- Mo replacing Ni at a (011) twin boundary in NiSi (MnP-type), 1.51 solute atoms per nm²: r2SCAN (remark: not checked against measurements) segregation energy at the most favourable site relative to the corresponding bulk NiSi site, negative if bound -0.17 eV